Computed values

1. low-density a-InGaZnO4 (ρ = 4.75 g/cm³), In atom (bonded to 6 O at 2.06 to 2.36 Å), non-defective cell, melt-quench realization 3: r2SCAN with semicore states (remark: such values missed their lab check, which had only other elements; a learned potential made the glass) quadrupole coupling C_Q of ¹¹⁵In -213 MHz
2. β-Si3N4, Ge–vacancy complex (Ge_Si–Va_N), N site, CN = 3 (Si), d_avg = 1.73 Å, M = 1 μB (q = 0), 0 μB (q = -1), metastable at q = -1: r2SCAN + one-dimensional multiphonon theory with HSE06 coupling (remark: other routes probably dominate; such values missed their lab check badly, and real capture can be far faster) direct multiphonon capture cross-section at 300 K (hole capture at charge -1) 6.2e-18 cm²
3. aqueous oxidation of the Si-Si bond of Si(SiH3)(OH)2-SiH3 (a cluster model of silicon) by H2O2 with H3O⁺, multi-step oxidation pathway, 3 extra explicit waters, 1 mol L⁻¹ pre-associated etchant: LC-ωPBE-D3(BJ)/SMD//B3LYP-D4 (remark: this method missed its lab check) Gibbs energy of the reactant complex relative to the separated reactants (25 °C) 5.1 kJ/mol, Gibbs energy of the intermediate relative to the separated reactants (adduct, 25 °C) 54.5 kJ/mol, Gibbs energy of the second transition state relative to the separated reactants (Si-O forms, Si-Si breaks, O-O breaks and 3 H transfers, 25 °C) 106.6 kJ/mol, Gibbs energy of the product complex relative to the separated reactants (25 °C) -531.6 kJ/mol
4. clean (001) face of TiSi2 in the C54 structure, surface Ti atom (bonded to 8 Si, and to Cl of the adsorbate; level with the adsorbate-free surface's top heavy atom; one of 2 alike) beside intact adsorbed SiCl4, surface coverage 0.64 nm⁻²: PBEsol ΔSCF on r2SCAN+rVV10 geometries (remark: its lab check passed, but had no case like this; the thin slab distorts; the surface is metastable, as it has a lower form; its calibration, in a metal, may not carry over; at best metastable, as a reacted form is lower) core-level Ti 2p3/2 binding energy (from the Fermi level, calibrated to one measured line) 453.79 eV
5. Si(100)-(2×1) slab with one OH at the same end of every dimer in a row and one H at the opposite end, surface O atom (bonded to H and Si, and to Al of the adsorbate; donating an H bond to O; level with the adsorbate-free surface's top heavy atom) beside intact adsorbed AlMe3, surface coverage 0.85 nm⁻²: HSE06 ΔSCF on r2SCAN+rVV10 geometries (remark: its lab check passed, but had no case like this; at best metastable, as a reacted form is lower) core-level O 1s binding energy (from the vacuum level of the adsorbate-free surface, calibrated to one measured line) 537.32 eV
6. Ba3Al2Ge2 (#71), crystal structure from r²SCAN, cell edges a, b, c in order of increasing length: LAK mean Fermi velocity 3.89 ×10⁵ m/s
7. gas-phase dissociative electron attachment e⁻ + ZnMe(CH2SiMe3) → Zn(CH2SiMe3)⁻ + CH3: ωB97M-V//ωB97X-D3(BJ) (remark: not checked against measurements) thermochemical threshold energy at 0 K 2.07 eV
8. reaction of HF with Si(OH)F2–OSiH3 (model compound for SiO2) that cleaves the Si–O linkage in aqueous solution, associative attack at 1 molar etchant, with 3 more water molecules included explicitly: r2SCAN-D4/SMD//B3LYP-D4 (remark: this method missed its lab check) Gibbs energy barrier at 25 °C (largest rise from the reactants or any minimum reached first) 29.0 kJ/mol, log10 of the Eyring rate per bond in s⁻¹ (25 °C, 1 mol/L of etchant) 7.7
9. alpha-quartz SiO2, Al–F complex (Al_Si–F_O), charge +1, spin 1/2, about C1 symmetry, nucleus: Si with 4 O at 1.60 to 1.63 Å, 3.65 Å from the atom with the most spin: PBEsol on HSE06 geometries (remark: HSE06, which gave the structure, may spread the hole too far; the isotropic part lacks core polarization) isotropic ²⁹Si hyperfine coupling a 11.1 MHz, axial ²⁹Si hyperfine coupling b (A∥ = a + 2b) -0.36 MHz
10. N vacancy near the interface of a SiO2 layer on the polar faces of GaN, d = 3.9 Å from interface 1 into GaN, (0001) Ga-face of GaN abutting SiO2, NN: 4 Ga: hybrid DFT (HSE06) (remark: one site in one model) net spin moment (charge state +1) 0.00 μB, shortest distance across the vacancy, Ga-Ga (charge state +1) 3.13 Å
11. substrate-free film comprising 2 (111) cation planes of the cubic ZrO2 crystal (P-43m), adsorbate-free: one-shot HSE06 on r2SCAN+rVV10 orbitals and geometries (remark: not checked against measurements) energy of the crystal that it was cut from relative to the bulk monoclinic (P21/c) phase 126.6 meV per cation
12. zinc-blende Si0.5Ge0.5, Ni-on-Si substitution, ordered-alloy cell, N↑ − N↓ equivalent to 2 μB with defect charge 0 and 1 μB with defect charge -1: DFT (r2SCAN) (remark: the same atoms are lower as another defect; the spin is unsure; such values missed their lab check) emission width at 0 K (hole capture at charge -1) 0.09 eV
13. rearranged OH-terminated amorphous Ta2O5 after adsorption of 0.8 HF/nm², surface area of 1.27 nm² per cell: r2SCAN+rVV10 (remark: from a provisional projection; one patch of a glass that a learned potential made) mean ICOHP of the intact back bonds to Ta before the modification (surface O bonded to 1 H of the added atoms) -6.59 eV, mean ICOHP of the intact back bonds to Ta after the modification (surface O bonded to 1 H of the added atoms) -4.24 eV
14. CH3OH* + Cl* → CH3O* + HCl* step on the (111) surface of Ir: r2SCAN+rVV10//rev-vdW-DF2 (remark: the same calculation in rev-vdW-DF2 missed its lab check) activation barrier from the separately adsorbed reactants 1.54 eV
15. Heusler Cu2ScAl: DFT (r2SCAN) (remark: not checked against measurements) product ρλ of resistivity and mean free path (constant mean free path) 12.4 ×10⁻¹⁶ Ω m²
16. polar orthorhombic (Pca21) HfO2 with Sc on 6.25% of the cation sites and F on 3.12% of the anion sites, stress-free, one quasi-random Hf30Sc2O62F2 cell: r2SCAN+rVV10 mean Born effective charge of Sc 3.94 e, mean Born effective charge of Hf 5.18 e, mean Born effective charge of O -2.58 e, mean Born effective charge of F -1.54 e